Simulation summary

Task: estimate the DFT (r2SCAN) result for the (101) surface of SrPdSi3 (I4mm) (ending in Si over Pd).
Answer: work function Φ 4.88 eV

Q: What does DFT (r2SCAN) give for La2W2Si2C(100) surface (C2/m) (Si-terminated, with W beneath)?
A: The work function Φ is 4.67 eV.